Li replacing Si (LiSi) in 3C-silicon carbide (F-43m) (neutral, 3 unpaired electrons) was studied in HSE06 (partly with r2SCAN force constants) + T-matrix and Boltzmann transport (remark: the same calculation in r2SCAN missed its lab check; leaves out scattering by the defect's spin or reorientation; may not be converged in the phonon mesh; the change in the bonds probably reaches beyond the atoms calculated; from a small supercell, whose images affect the defect strongly), where its critical defect concentration for a 10% drop in κL at 300 K equals 4.1e+18 per cm³ and its critical defect concentration for a 50% drop in κL at 300 K equals 6.6e+19 per cm³.